Simulation summary

Within r2SCAN+rVV10, the (001) surface of KPbAs in Pnma is found to have an ionization energy of 2.8 eV.
Within r2SCAN, a (001)-oriented surface of Ga₂OF₄ in No. 14 is found to have an ionization energy of 7.4 eV.
Within r2SCAN, a (111)-oriented surface of HfSnO₄ in No. 13 is found to have an ionization energy of 7.2 eV.
Within r2SCAN, a (112̄0)-oriented surface of Mg₈Cd₂SeS₉ in No. 156 is found to have an ionization energy of 6.0 eV.
A (130)-oriented surface of SrPb₄Se₅ in No. 87 was studied in r2SCAN+rVV10, where its ionization energy equals 4.7 eV.
A (010)-oriented surface of RbCeCuSe₃ in No. 63 was studied in r2SCAN+rVV10, where its ionization energy equals 2.9 eV.
The (100) surface of Ti5O9(SO3) in P-1 was studied in r2SCAN, where its ionization energy equals 7.3 eV.
Within r2SCAN, a (111)-oriented surface of Y₃ScO₆ in No. 206 is found to have an ionization energy of 5.7 eV.
Within r2SCAN+rVV10, a (010)-oriented surface of AgGaSi₂P₄ in No. 7 is found to have an ionization energy of 5.5 eV.
Within r2SCAN+D4, a (0001)-oriented surface of ScSbTe₃ in No. 148 is found to have an ionization energy of 5.0 eV.
A (112̄0)-oriented surface of 4H-GaP was studied in r2SCAN, where its ionization energy equals 5.6 eV. Experiment gives GaP (F-43m) an ionisation energy of 5.86 eV.
Within r2SCAN+rVV10, the (100) surface of Na2Mg3F8 in C2/m is found to have an ionization energy of 7.2 eV.
The (100) surface of stibnite Sb2S3 in Pnma was studied in r2SCAN+rVV10, where its ionization energy equals 5.7 eV.
Within r2SCAN+rVV10, a (011)-oriented surface of BaIn₂Te₄ in No. 66 is found to have an ionization energy of 5.8 eV.
The (130) surface of Fe2RuTe3Se3 in Pmn21 (no spin) was studied in r2SCAN+rVV10, where its ionization energy equals 4.8 eV.
A (310)-oriented surface of Mg₄SiN₄ in No. 63 was studied in r2SCAN, where its ionization energy equals 3.3 eV.
A (010)-oriented surface of Sr₂PbTiO₆ in No. 14 was studied in r2SCAN, where its ionization energy equals 6.4 eV.
The (10-14) surface of CaGa2As2 in R-3m was studied in r2SCAN+rVV10, where its ionization energy equals 3.5 eV.
A (001)-oriented surface of Pt₂GeP₂S in No. 4 was studied in r2SCAN, where its ionization energy equals 5.4 eV.
Within r2SCAN+rVV10, a (010)-oriented surface of KNaSb₂Se₄ in No. 2 is found to have an ionization energy of 4.7 eV.
A (130)-oriented surface of PrFeO₄ in No. 36 was studied in r2SCAN (remark: 4f levels left out), where its ionization energy equals 5.6 eV.
Within r2SCAN+rVV10, the (10-1) surface of Cs4Te3S3 in P21 is found to have an ionization energy of 4.0 eV.
Within r2SCAN, a (101̄)-oriented surface of Mg₄ZrN₄ in No. 2 is found to have an ionization energy of 4.2 eV.
Within r2SCAN+U, the (010) surface of Nb2Mo2O11 in P-1 is found to have an ionization energy of 8.6 eV.